Calculated properties

Crystal & Space group & Method & Theoretical band gap [eV] \\
\hline
orthorhombic BaAu$_2$SnSe$_4$ & I222, #23 & DFT-HSE06 & 1.23 \\
tetragonal Na$_4$TiS$_4$ & I$\bar{4}$2m, #121 & DFT-HSE06 & 3.47 \\
triclinic CmWO$_3$N & P1, #1 & r²SCAN+rVV10 & 2.95 \\
Cd2As3I & C2/c & DFT-r2SCAN & 1.10 \\